LDA gives tetragonal MoHfS5 in I4mm a density of states within about 0.2 eV of the Fermi energy of 0.564 states/eV per atom.

PBEsol gives hexagonal Pt5La in P6/mmm (+1.5% (0001) biaxial strain) (remark: doubtful) a density of states within about 0.2 eV of the Fermi energy of 0.650 states/eV per atom.

PBEsol predicts that NbAlMo in P3m1 has a density of states within about 0.2 eV of the Fermi energy of 0.548 states/eV per atom and a ⟨vF⟩ of 4.080 10⁵ m/s.

LDA (VWN) predicts that B1 cadmium selenide (remark: doubtful) has a density of states within about 0.2 eV of the Fermi energy of 0.241 states/eV per atom.

rev-vdW-DF2 gives monoclinic Zr3S2Se2Te2 in C2/m (remark: doubtful) a density of states within about 0.2 eV of the Fermi energy of 0.145 states/eV per atom.

r²SCAN predicts that HfZrCN in P4/mmm has a density of states within about 0.2 eV of the Fermi energy of 0.222 states/eV per atom, a ⟨vF⟩ of 9.035 10⁵ m/s, a Hill-averaged shear modulus GH of 195.8 GPa, an E_Hill of 468.4 GPa, an elastic stiffness constant C11 of 508.7 GPa and an elastic stiffness constant C12 of 147.4 GPa.

optB88-vdW predicts that C15b SnCu4Mg (remark: doubtful) has a density of states within about 0.2 eV of the Fermi energy of 0.147 states/eV per atom.

LDA predicts that trigonal Sn2CuAu in P-3m1 (+1.6% biaxial strain in (0001), no Poisson relaxation) has a density of states within about 0.2 eV of the Fermi energy of 0.319 states/eV per atom, a ⟨vF⟩ of 11.54 10⁵ m/s, a strain energy of 7.291 meV atom⁻¹ and an average in-plane stress (tensile positive) of 3.372 GPa.

r²SCAN gives tetragonal Ba122 (remark: doubtful) a density of states within about 0.2 eV of the Fermi energy of 0.607 states/eV per atom.

Experimentally, FeCo (Pm-3m) has an ordered moment of 2.9 μB (for Fe, ordered alloy, neutron diffraction and magnetometer). PBE predicts that alpha′-FeCo has a density of states within about 0.2 eV of the Fermi energy of 0.647 states/eV per atom, a ⟨vF⟩ of 4.163 10⁵ m/s, a spin polarization near the Fermi level of -52.16 % and a max. atomic spin moment ms of 2.821 μ_B.

revPBE gives body-centered cubic molybdenum (body-centred cubic before optimization) a density of states within about 0.2 eV of the Fermi energy of 0.633 states/eV per atom and a ⟨vF⟩ of 7.667 10⁵ m/s.

PBEsol gives a 2D form of VNb2Mo3S12 (biaxial strain ε∥ = -1.5%) a density of states within about 0.2 eV of the Fermi energy of 0.525 states/eV per atom.

LDA gives L12 Pd3Ti in Pm-3m (remark: doubtful) a density of states within about 0.2 eV of the Fermi energy of 0.314 states/eV per atom.

PBE+D3(BJ) predicts that tetragonal Sn2Pt in I4/mmm has a density of states within about 0.2 eV of the Fermi energy of 0.531 states/eV per atom and a ⟨vF⟩ of 8.487 10⁵ m/s.

PBEsol gives hexagonal Pd4GeSi in P-6m2 (at the lattice parameters of Ni4GeSi) a density of states within about 0.2 eV of the Fermi energy of 0.338 states/eV per atom.

Experiment gives unstrained Fe0.5Ni0.5 (alloy, Fm-3m) an ordered moment of 2.54 μB (single crystal, for Fe, 300 K, disordered, neutron scattering). LDA gives monoclinic FeNi in C2/m (+1.5% (001) biaxial strain) a density of states within about 0.2 eV of the Fermi energy of 0.848 states/eV per atom, a ⟨vF⟩ of 3.097 10⁵ m/s, a spin polarization near the Fermi level of -62.55 % and a max. atomic spin moment ms of 2.710 μ_B.

PBEsol predicts that orthorhombic Ti3HfN2 in Amm2 (ε_[010] = +0.5%, uniaxial) has a density of states within about 0.2 eV of the Fermi energy of 0.475 states/eV per atom, a strain energy of 0.300 meV atom⁻¹ and a tension-positive uniaxial stress of 1.752 GPa.

AM05 gives γ''-iron mononitride (+1.5% biaxial strain in (001), no Poisson relaxation) a density of states within about 0.2 eV of the Fermi energy of 0.703 states/eV per atom and a ⟨vF⟩ of 3.476 10⁵ m/s.

PW91 predicts that orthorhombic MoVHf2Si4 in Pmmm has a density of states within about 0.2 eV of the Fermi energy of 0.809 states/eV per atom.

PBEsol predicts that monoclinic Ru2Ta4N3 in C2/m (at the lattice parameters of Ta4Nb2N3) has a density of states within about 0.2 eV of the Fermi energy of 0.659 states/eV per atom.

WC predicts that L12 TaRh3 in Pm-3m has a density of states within about 0.2 eV of the Fermi energy of 0.555 states/eV per atom and a ⟨vF⟩ of 5.120 10⁵ m/s.

LDA gives trigonal In2AuCu2 in P3m1 (-1% (10-10) biaxial strain) a density of states within about 0.2 eV of the Fermi energy of 0.253 states/eV per atom.

LDA predicts that CoPdNi in P3m1 has a density of states within about 0.2 eV of the Fermi energy of 1.226 states/eV per atom, a ⟨vF⟩ of 3.024 10⁵ m/s, a spin polarization near the Fermi level of -69.89 % and a max. atomic spin moment ms of 1.780 μ_B.

RPBE predicts that TiTa3NbC5 in R3m has a density of states within about 0.2 eV of the Fermi energy of 0.289 states/eV per atom.